Cu₅Ta (P4/mmm, #123), (110) surface plane, 5.7 Å thick layer by DFT-LDA -> WF 4.59 eV
chalcopyrite copper indium telluride, substitutional Co impurity at the Cu site, on 1 of 8 sublattice sites by hybrid DFT (HSE06) (remark: doubtful: it includes the strain energy of another functional's geometry) -> substitutional energy 0.45 eV
Cu₅Co₆Ru₃ (P3m1, #156) by PET-OMat-S (machine-learned potential) -> incompressibility 177 GPa
C2S (Ca₂SiO₄) (C2/c, #15), (001) surface plane, 14.9 Å thick layer by DFT (r2SCAN) -> calculated band gap 4.69 eV
wurtzite-kesterite copper zinc silicon sulfide, substitutional Pb impurity at the Cu site (site 2 of 2), on 1 of 8 sublattice sites by hybrid DFT (HSE06) -> substitutional energy 2.93 eV
InZn₂Y₈ (C2/m, #12), (010) surface plane, 7.7 Å thick layer by PET-MAD-S 1.6 (machine-learned potential) -> surface energy σ 1.02 J/m2
Ba3Au4In2 (C2/m) by DFT (r2SCAN) -> unit-cell edge length a 12.49 Å, unit-cell edge length b 4.812 Å, c 9.662 Å, volumetric mass density 8.931 g/cc, average distance from each atom to its closest neighbor 3.005 Å, cell angle beta (conventional cell) 113.8 deg
Cs₂Sb (Pnma, #62), (010) surface plane, 9.5 Å thick layer by HISS (remark: doubtful: it includes the strain energy of another functional's geometry) -> surface energy σ 0.23 J/m2
o-thulium manganite by DFT (PBEsol) -> mean atomic volume 10.5 A^3/atom
Bi₄Sc₅Se (I4/mmm, #139) by HISS -> calculated band gap 0.00 eV
Mo₃Nb (Immm, #71) by DFT (PBEsol) -> mean atomic volume 15.8 A^3/atom
AlFeMnMo (F-43m, #216) by rev-vdW-DF2 (remark: doubtful: it includes the strain energy of another functional's geometry) -> heat of formation -0.26 eV/atom
YLaBC₂ (I4mm, #107) by DFT (PBEsol) (remark: without LO-TO splitting) -> top zone-centre optical mode 1306 1/cm
ZnMg₂Te₃ (Cc, #9) by DFT (PBEsol) -> unit-cell edge length a 7.729 Å, unit-cell edge length b 13.43 Å, c 7.703 Å, cell angle beta (conventional cell) 109.2 deg
Al₃AgLa₁₂ (P4/mmm, #123), substitutional Cd impurity at the Al site (site 2 of 2), on 1 of 6 sublattice sites by DFT (PBEsol) -> substitutional energy 0.28 eV
CoFe₅Ti₇ (Cm, #8) by EAM (force field) -> incompressibility 146 GPa
CdNa₂SiSe₄ (I-4, #82), (100) surface plane, 10.0 Å thick layer by hybrid DFT (HSE06) -> calculated smallest valence-to-conduction band gap at the same k-point 2.952 eV
SnAuLa (F-43m, #216), (110) surface plane, 4.9 Å thick layer by DFT (r2SCAN) -> E_vac − E_CBM 2.94 eV
chalcopyrite CuGaSe2 (I-42d), Ni substituting for Ga, 1 in 10 by vdW-DF2 (remark: doubtful: the moment doesn't fit the electron count, so bands are partly filled on this k-mesh) -> calculated energy gap between occupied and unoccupied states 0.000 eV
MnMoTa₂ (P4/mmm, #123), substitutional Nb impurity at the Ta site, on 1 of 16 sublattice sites by hybrid DFT (HSE06) -> electronic density of states near the Fermi level (within about 0.4 eV) 0.542 states/eV per atom
Al₄Ga₄N₅As₃ (Cm, #8) by HSE03 -> electronic density of states near the Fermi level (within about 0.4 eV) 0.046 states/eV per atom
hexagonal zinc metatitanate, substitutional Hf impurity at the Zn site, x_Hf = 12.5% by DFT (PBEsol) -> total magnetic moment per cell 2 μB, maximum atom-resolved spin moment 0.226 μB
Ba2YMoO6 (Fm-3m), (110) surface, 5.9 Å film by DFT-LDA -> WF 2.50 eV
SrSbO₂Cl (P2₁/m, #11), (110) surface plane, 10.5 Å thick layer by HISS -> calculated smallest valence-to-conduction band gap at the same k-point 4.732 eV